NiRhPd (Pmm2, No. 25) by r2SCAN meta-GGA -> volume 13 A^3/atom
MnCoGe (Pnma, No. 62) by r2SCAN meta-GGA -> volume 13 A^3/atom